Calculated properties

Formula	Space group	Case	Functional	Mean distance from Zr to its 16 nearest neighbours [Å]
ZrTaV<sub>4</sub>	Pmma	(2,2) superlattice	DFT (PBEsol)	3.023